Crystal	Symmetry	System	Theory	Remark	Result
monoclinic ZrO2	-	Hf_{Zr}-La_{Zr} pair, charge -1, atom: O with 2 Zr at 2.13 to 2.20 Å, 1 Hf at 2.14 Å and 1 La at 2.33 Å, 2.1 Å from the defect	r²SCAN	-	net Bader charge on O in the ground state -1.35 e; shift in the QTAIM atomic charge of O from its value in the defect-free crystal 0.01 e
fluorinated wurtzite ZnO(10-10) with 11.9 F per nm²	-	O atom (bonded to Mo, and to Zn of the surface; one of 2 alike) of intact adsorbed MoO2Cl2, surface concentration Γ = 0.75 nm⁻²	r²SCAN on r²SCAN+rVV10 geometries	the surface is metastable, as it has a lower form; partly dissociated, with a bond stretched by over 18%; at best metastable, as a reacted form is lower; a bond of the surface opens	net Bader charge of the oxygen atom in the ground state -0.90 e; q_Bader(O) with the core hole (hole charge included) -0.61 e; Bader electrons gained by the adsorbate upon core-hole creation (overestimates the charge transfer) 0.39; spread of initial-state O 1s binding-energy shifts over like sites (maximum minus minimum) 0.13 eV
(101) surface of α-cristobalite SiO2 with a single-silanol density of 4.9 nm⁻²	-	O atom (in HIOSb; bonded to H and Sb; accepting an H bond from O, donating an H bond to O) of the adsorbed product of the step O-SbI2* + H2O → O-SbI(OH)* + HI (earlier: SbI3 binds at O-H and loses I as HI), surface concentration Γ = 0.61 nm⁻²	r²SCAN on r²SCAN+rVV10 geometries	the product may have lower forms; less sure, as electrons probably drifted into a level that the hole pulls down	q_Bader(O) with the core hole (hole charge included) -0.82 e; Bader electrons gained by the adsorbate upon core-hole creation (overestimates the charge transfer) 0.17
pristine (001) facet of m-HfO2	-	surface O atom (bonded to 2 Hf, and to In of the adsorbate; level with the adsorbate-free surface's top heavy atom) beside intact adsorbed InMe3, surface concentration Γ = 0.95 nm⁻²	r²SCAN on r²SCAN+rVV10 geometries	the surface is metastable, as it has a lower form	net Bader charge of the oxygen atom in the ground state -1.32 e; q_Bader(O) with the core hole (hole charge included) -0.80 e
β-Ga2O3	-	Hf_{Ga}-V_{Ga} pair, charge -2, on the Ga site with 4 O at 1.84 to 1.87 Å, atom: O with 3 Ga at 1.89 to 1.94 Å, 2.0 Å from the defect	r²SCAN	-	net Bader charge on O in the ground state -1.27 e; shift in the QTAIM atomic charge of O from its value in the defect-free crystal 0.04 e
HfZrO4	Pc	Ta_{Hf}-V_{Zr} pair, polar orthorhombic, layer-by-layer Hf/Zr ordering on (001), defect charge -1	r²SCAN	-	net Bader charge of one oxygen atom located 1.4 Å from the centre of the defect -1.23 e; net Bader charge of one oxygen atom located 1.5 Å from the centre of the defect -1.18 e; net Bader charge of one oxygen atom located 2.5 Å from the centre of the defect -0.77 e; net Bader charge of one oxygen atom located 2.6 Å from the centre of the defect -1.30 e; partial charge q from Bader analysis of one O atom 2.8 Å away from the defect center, the lower in signed value of 2 types there -1.25 e; Bader charge of one O atom 2.8 Å from the defect center (higher value of the 2 types at that distance) -0.63 e
bare GaN(10-10)	-	O atom (bonded to H and C, and to Ga of the surface) of intact adsorbed MeOH, coverage 1.01 per nm²	r²SCAN on r²SCAN+rVV10 geometries	at best metastable, as a reacted form is lower	net Bader charge of the oxygen atom in the ground state -1.21 e; q_Bader(O) with the core hole (hole charge included) -0.80 e; Bader electrons gained by the adsorbate upon core-hole creation (overestimates the charge transfer) 0.22